[r2SCAN on r2SCAN+rVV10 geometries] Ru(0001)-(1×1)-H with H in all fcc hollows, C atom (in a molecule with no bond to the surface; bonded to 3 C) of intact adsorbed benzaldehyde, surface coverage 0.99 nm⁻² (remark: a charge-transfer final state, so the main line may lie higher): Bader charge of C (with the core hole, counting its charge) = -1.25 e, adsorbate's gain of Bader electrons with the core hole (which overstates the charge transfer) = 0.64
[r2SCAN on r2SCAN+rVV10 geometries] (101) surface of α-cristobalite SiO2 with a single-silanol density of 4.9 nm⁻², C atom (in C8H17FeN2; bonded to 3 H and C; C-C 1.53 Å; one of 4 alike) of the adsorbed product of the step O-H* + Fe(iPr-amd)2 → O-Fe(iPr-amd)* + HiPr-amd (iPr-amd = N,N'-diisopropylacetamidinato), surface coverage 0.61 nm⁻² (remark: the product may have lower forms; less sure, as electrons probably drifted into a level that the hole pulls down): Bader charge of C (with the core hole, counting its charge) = -1.11 e, adsorbate's gain of Bader electrons with the core hole (which overstates the charge transfer) = 0.08
[r2SCAN on r2SCAN+rVV10 geometries] bare (0001) face of beta-Si3N4, C atom (in C5H16NSi2; bonded to 3 H and Si; one of 5 alike) of reacted SiMe3(NHSiMe3) (split into C5H16NSi2 (on N and Si) and CH3 (on Si)), surface coverage 0.67 nm⁻² (remark: the surface is metastable, as it has a lower form; other products may be lower): Bader charge of C (ground state) = -0.82 e, Bader charge of C (with the core hole, counting its charge) = -1.43 e, adsorbate's gain of Bader electrons with the core hole (which overstates the charge transfer) = 0.14, range of the initial-state C 1s shifts over the like atoms (highest less lowest) = 0.35 eV
[r2SCAN on r2SCAN+rVV10 geometries] bare, unpassivated (-111) surface of the monoclinic polymorph of ZrO2, C atom (bonded to 3 H and C) of intact adsorbed BuSH, surface coverage 0.75 nm⁻² (remark: at best metastable, as a reacted form is lower): Bader charge of C (ground state) = -0.02 e, Bader charge of C (with the core hole, counting its charge) = -1.09 e, adsorbate's gain of Bader electrons with the core hole (which overstates the charge transfer) = 0.08
[r²SCAN] one carbon atom introduced into the amorphous Ti35Si22N43 structure, in one cell, at the highest saddle of the easiest endless path, with nearby atoms Si 1.79, Si 1.94, Ti 1.94 Å away (remark: a learned potential made the glass): Bader charge of C = -2.05 e, rough partial volume of C = 8.7 Å³, largest displacement of a host atom (one of Si) = 0.93 Å
[r²SCAN] 4H-SiC (P6_3mc), Ag dopant on a Si site, 4H structure, charge state -3, at the silicon site coordinated by 4 carbon atoms at 1.88 to 1.89 Å: Bader charge of C (one atom 2.1 Å from the defect's centre) = -2.56 e, Bader charge of C (mean over 3 atoms 2.2 Å from the defect's centre) = -2.57 e, Bader charge of Si (mean over 3 atoms 3.0 Å from the defect's centre) = 2.74 e, Bader charge of Si (mean over 6 atoms 3.1 Å from the defect's centre) = 2.75 e, Bader charge of Si (mean over 3 atoms 3.2 Å from the defect's centre) = 2.74 e
[r2SCAN on r2SCAN+rVV10 geometries] α-Al2O3 with a hydroxylated (0001) facet carrying terminal OH at 5.1 nm⁻² and bridged OH at 5.1 nm⁻², C atom (in C6H8N, which has no bond to the surface; bonded to H and 2 C; one of 5 alike) of reacted aniline (turned into C6H8N (with H from the slab, with no bond to the surface)), surface coverage 0.73 nm⁻² (remark: other products may be lower): Bader charge of C (ground state) = 0.01 e, Bader charge of C (with the core hole, counting its charge) = -1.23 e, adsorbate's gain of Bader electrons with the core hole (which overstates the charge transfer) = 0.06, range of the initial-state C 1s shifts over the like atoms (highest less lowest) = 0.11 eV
[r2SCAN on r2SCAN+rVV10 geometries] clean TiN(100), C atom (bonded to 2 H, and to N and Ti of the surface) of intact adsorbed CH2, surface coverage 0.86 nm⁻²: Bader charge of C (ground state) = 0.07 e, Bader charge of C (with the core hole, counting its charge) = -0.84 e, adsorbate's gain of Bader electrons with the core hole (which overstates the charge transfer) = 1.05
[r2SCAN on r2SCAN+rVV10 geometries] clean AlN(10-10), C atom (in C2H6N; bonded to 3 H and N; C-N 1.42 Å) of reacted HfCp(NMe2)3 (split into C9H17HfN2 (on Al and N) and C2H6N (on Al)), surface coverage 0.59 nm⁻² (remark: other products may be lower): Bader charge of C (ground state) = 0.37 e, Bader charge of C (with the core hole, counting its charge) = -0.77 e, adsorbate's gain of Bader electrons with the core hole (which overstates the charge transfer) = 0.20
[r2SCAN on r2SCAN+rVV10 geometries] HfO2(001) (monoclinic, aminated, 3.8 bridging NH2 + 3.8 bridging OH per nm²), C atom (bonded to 3 H and O) of intact adsorbed MeOH, surface coverage 0.95 nm⁻² (remark: the surface is metastable, as it has a lower form): Bader charge of C (ground state) = 0.51 e, Bader charge of C (with the core hole, counting its charge) = -0.60 e, adsorbate's gain of Bader electrons with the core hole (which overstates the charge transfer) = 0.13
[r2SCAN on r2SCAN+rVV10 geometries] hydroxylated rutile SnO2(110) with terminal OH groups at 4.7 per nm² and bridging OH groups at 4.7 per nm², C atom (in C2H5O; bonded to 3 H and C) of the adsorbed product of the step OH* + EtOH → OEt* + H2O, surface coverage 0.78 nm⁻² (remark: the product may have lower forms): Bader charge of C (ground state) = 0.01 e, Bader charge of C (with the core hole, counting its charge) = -1.11 e, adsorbate's gain of Bader electrons with the core hole (which overstates the charge transfer) = 0.12
[r2SCAN on r2SCAN+rVV10 geometries] bare Cu(111), C atom (bonded to O and Co; one of 2 alike) of intact adsorbed dicobalt hexacarbonyl tert-butylacetylene, coverage 0.67 per nm² (remark: partly dissociated, with a bond stretched by over 18%): Bader charge of C (ground state) = 1.01 e, Bader charge of C (with the core hole, counting its charge) = 0.37 e, adsorbate's gain of Bader electrons with the core hole (which overstates the charge transfer) = 0.90, range of the initial-state C 1s shifts over the like atoms (highest less lowest) = 0.17 eV